First-principles data

Compound & Method & Remark & Hole barrier [eV] \\
\hline
Sr$_{0.7}$Al$_{0.3}$O$_{1.15}$/4H-SiC stack & r2SCAN with hybrid band edges & a learned potential made the glass & 1.852 \\
HfO$_{2}$/crystalline IrRu interface, with 7 O/nm² at the interface & r2SCAN with HSE06 band edges & a learned potential made the glass; doubtful & 2.10 \\